Simulation summary

formula & space group & case & functional & result \\
\hline
ordered Zr$_{0.5}$Ti$_{0.5}$Se$_{2}$ & P$\bar{3}$m1 & - & DFT (PBE) & electronic DOS in a window of about ±0.4 eV centered on the Fermi energy 0.265 states/eV per atom \\
ordered Sn$_{0.3125}$Ge$_{0.6875}$ & Pmm2 & +1.5% biaxial strain in the (010) plane & DFT (PBEsol) & electronic DOS in a window of about ±0.4 eV centered on the Fermi energy 0.085 states/eV per atom; strain energy 4.280 meV per atom; mean in-plane stress σ$_{∥}$ (positive = tensile) 1.678 GPa \\
TaReSi & Ima2 & - & DFT (r2SCAN) & electronic DOS in a window of about ±0.4 eV centered on the Fermi energy 0.417 states/eV per atom \\
Hf$_{3}$TaSe$_{7}$Te & P3m1 & +3% uniaxial strain along [0001], other dimensions held & rVV10 & electronic DOS in a window of about ±0.4 eV centered on the Fermi energy 0.286 states/eV per atom; strain energy 2.811 meV per atom; stress along the uniaxial loading direction (positive for tension) 1.075 GPa \\
Ti$_{4}$TaNb$_{2}$Al$_{9}$ & Pmmm & +3% biaxial strain in the (010) plane, other dimensions held & DFT-LDA & electronic DOS in a window of about ±0.4 eV centered on the Fermi energy 0.657 states/eV per atom; strain energy 26.24 meV per atom; mean in-plane stress σ$_{∥}$ (positive = tensile) 8.653 GPa \\
HfTaMoC$_{3}$ & C2/c & - & DFT (PBE) & electronic DOS in a window of about ±0.4 eV centered on the Fermi energy 0.401 states/eV per atom \\
Ti$_{2}$RuAl$_{3}$ & I$\bar{4}$m2 & +2.4% biaxial strain in the (001) plane & DFT (PBEsol) & electronic DOS in a window of about ±0.4 eV centered on the Fermi energy 0.580 states/eV per atom; strain energy 8.638 meV per atom; mean in-plane stress σ$_{∥}$ (positive = tensile) 3.993 GPa \\
NiAs$_{3}$ & Im$\bar{3}$ & on the lattice of NiP3 & DFT (PBE) & electronic DOS in a window of about ±0.4 eV centered on the Fermi energy 0.436 states/eV per atom \\